With r2SCAN+rVV10, we obtain for Mo(CO)6 adsorbed on a full inhibitor layer of (dimethylamino)trimethylsilane (bound by SiMe3(NMe2) → SiC5H14N* + ½ H2; 2.0 per nm²), less one molecule per cell, on bare Mo(110) surface (slab cell with a surface area of 1.54 nm²) (remark: the adsorbed molecule has taken so much charge that it has all but reacted) a shortest distance from the molecule's C to the surface's Mo of 2.13 Å, a height of the precursor's Mo above the undisturbed layer's top heavy atom of -2.3 Å and a net Bader charge of the adsorbed molecule of -3.63 e.